Simulation summary

With SCAN, we obtain for GeSi5C6 (P-4m2) a calculated band gap of 1.70 eV. With rev-vdW-DF2, we obtain for carbon dioxide-III (at a pressure of 2 GPa) a calculated band gap of 6.52 eV. Calculations on CdSnAsP (Ama2) (58% unlike-species pairs, C2 ordering) with HSE yield a calculated band gap of 0.28 eV. Calculations on CuCr5Se8 (F-43m) ((001) biaxial strain, ε = +1.2%) with GGA-PBEsol yield a calculated band gap of 0.00 eV. With HISS, we obtain for ZrMnIrGe (F-43m) a calculated band gap of 1.82 eV. Calculations on cadmium aluminate (Imma) with GGA-PBEsol yield a calculated band gap of 2.09 eV. Calculations on alpha-oxygen (C2/m) with HISS yield a calculated band gap of 5.54 eV. Calculations on carbon tetraiodide (I-42m) (uniaxial [110] strain of +1.6%, laterally clamped) with B3LYP yield a calculated band gap of 2.40 eV. Calculations on Ba5Sb2OSe (P4/mmm) with RS-DDH yield a calculated band gap of 1.10 eV. With HSE, we obtain for AgAlGeS4 (I-4) (uniaxial strain ∥ [001]: -2%) a calculated band gap of 3.27 eV. With r²SCAN, we obtain for In2WO6 (C2/m) a calculated band gap of 2.12 eV. Calculations on RuCoNiAl3 (P3m1) with DFT-LDA yield a calculated band gap of 0.00 eV. With GAM, we obtain for VSiP (P4/nmm) a calculated band gap of 0.00 eV. With GW (G0W0 from HSE06), we obtain for xenon (Im-3m) (at a pressure of 0.5 GPa) a calculated band gap of 9.63 eV. Experimentally, Xe (solid) at ambient pressure has a band gap of 9.28 eV (Wannier exciton series limit, exciton absorption spectra). Calculations on TiAu4 (I4/m) with HSE yield a calculated band gap of 0.00 eV. With PBE0, we obtain for CdFeC2O6 (R-3) (spins alternating (10-10) planes) a calculated band gap of 4.16 eV. Calculations on AsS2 (C2/m) (uniaxial [010] strain of +2%, laterally clamped) with GW (G0W0 from r²SCAN) yield a calculated band gap of 1.59 eV. Calculations on ThSi2-type YSi2 (I41/amd) with r²SCAN yield a calculated band gap of 0.00 eV. Experimentally, YSi2 (phase not stated) has a band gap of 0 eV (metallic, no gap). With r²SCAN+rVV10, we obtain for Pb4MgS3Se2 (I4mm) a calculated band gap of 0.99 eV. With HSE, we obtain for Y2S2Se (Immm) a calculated band gap of 2.70 eV. Calculations on Cu3Se2 (R32) (on the lattice of Pd3Se2) with r²SCAN yield a calculated band gap of 0.00 eV. With r²SCAN+D3(BJ)-ATM, we obtain for CdHfN2 (P3m1) a calculated band gap of 1.48 eV. Calculations on zinc metaborate (I4/m) with r²SCAN+D3(BJ) yield a calculated band gap of 4.08 eV. Calculations on ZrTiIr (Imma) ((001) biaxial strain, ε = -1%) with PBEsol+DMFT yield a calculated band gap of 0.00 eV.